DFT results

| compound | symmetry | system | theory | result |
|---|---|---|---|---|
| WSb2S | C2/m | (010) surface, 4.8 Å film | HSE06 | theoretical band gap 1.0 eV |
| Ti5Pt3Ni2Ge5 | C2 | In substituting for Ge (site 1 of 3), 1 in 10 | HSE06 | theoretical width of the largest electronic gap close to E$_{F}$ 0.867 eV; theoretical energy gap between occupied and unoccupied states 0.000 eV |
| Sc3Au2Ga4 | C2/m | - | PBEsol | DOS within ~0.4 eV of E$_{F}$ 0.510 states/eV per atom |
| Pt-Pd-In compound PtPd$_{2}$In | P4/mmm | $\mathrm{Au_{Pd}}$ center, 12.5% Au substitution | TM | DOS within ~0.4 eV of E$_{F}$ 0.681 states/eV per atom |